AlNbO₄ in Pbcn, #60, (010) facet, d_slab = 5.6 Å by PBE0 => calculated lowest direct bandgap 6.356 eV
In2GaP2As in Imm2 by PBE0@PBE => calculated lowest direct bandgap 1.804 eV